DFT results

We ran LAK on r2SCAN geometries on an O atom (bonded to 2 In, 1 Ga and 1 Zn; 3.88 Å from the defect) at interstitial H (charge +1; as a hydroxyl; nearest metals In at 2.7 Å, In at 2.8 Å, Zn at 2.9 Å, In at 3.2 Å and In at 3.6 Å) in InGaZnO4 (amorphous, low density, 4.75 g/cm³) (remark: such values missed their lab check; a learned potential made the glass; includes a lasting rearrangement of the glass) and found that its ¹⁷O quadrupolar coupling constant C_Q is -2.86 MHz.